Calculated properties

We ran r2SCAN on Sc6CoAl3 (space group P21/m) and found that its NN Sc–Co separation is 2.66 Å and its NN Sc–Al separation is 2.85 Å.
When SrFe2(SeO3)4 (space group P2/m) is calculated with r2SCAN+U, the NN Se–O separation is 1.68 Å, the NN Fe–O separation is 1.99 Å and the NN Sr–O separation is 2.64 Å.
We ran r2SCAN on ScTi3Fe8 (space group R3m) and found that its distance between nearest iron atoms is 2.42 Å, its NN Ti–Fe separation is 2.82 Å and its NN Sc–Fe separation is 2.86 Å.
When Sc6SnAs2Se3 (space group C2/m) is calculated with r2SCAN, the NN Sc–As separation is 2.69 Å, the NN Sc–Se separation is 2.73 Å and the NN Sc–Sn separation is 2.82 Å.
When C6H18CoHgN4S5Sb2 (space group P-1) is calculated with r2SCAN+rVV10, the NN N–H separation is 1.02 Å, the NN H–C separation is 1.09 Å, the NN N–C separation is 1.47 Å, the NN N–Co separation is 2.05 Å, the NN Co–S separation is 2.33 Å and the NN Sb–S separation is 2.41 Å.
When La4Co3CrO12 (space group P-1) is calculated with r2SCAN+U, the NN Co–O separation is 1.92 Å, the NN Cr–O separation is 1.97 Å and the NN La–O separation is 2.41 Å.
When Ti9Mn2Ru18B8 (space group P4/mbm) is calculated with r2SCAN, the NN Ru–B separation is 2.15 Å, the distance between nearest manganese atoms is 2.46 Å, the NN Ti–Ru separation is 2.54 Å and the NN Ti–B separation is 2.62 Å.
We ran r2SCAN on Ag2ZnIn (space group P4mm) and found that its NN Ag–Zn separation is 2.73 Å and its NN Ag–In separation is 2.88 Å.
When CsCdInBr4 (space group P21/m) is calculated with r2SCAN+rVV10, the NN Cd–Br separation is 2.57 Å, the NN In–Br separation is 3.03 Å and the NN Cs–Br separation is 3.56 Å.
We ran r2SCAN on Ba6Rh5O16 (space group Cmce) and found that its NN Rh–O separation is 1.94 Å and its NN Ba–O separation is 2.58 Å.
We ran r2SCAN+rVV10 on CuPd2F11 (space group Ibam) and found that its NN Pd–F separation is 1.84 Å and its NN Cu–F separation is 1.85 Å.
When Pt5TlSi (space group P4/mmm) is calculated with r2SCAN, the NN Pt–Si separation is 2.45 Å and the NN Pt–Tl separation is 2.81 Å.
We ran r2SCAN on RbMgAlH6 (space group Imma) and found that its NN Al–H separation is 1.71 Å, its NN Mg–H separation is 1.91 Å and its NN Rb–H separation is 2.86 Å.
When HfNiC (space group P-62m) is calculated with r2SCAN, the NN Ni–C separation is 2.22 Å and the NN Hf–C separation is 2.38 Å.
When Hg2TaBr5 (space group I4mm) is calculated with r2SCAN+rVV10, the NN Ta–Br separation is 2.39 Å and the distance between nearest mercury atoms is 3.12 Å.
We ran r2SCAN on K2TaVO6 (space group P4mm) and found that its NN V–O separation is 1.63 Å, its NN Ta–O separation is 1.88 Å and its NN K–O separation is 2.72 Å.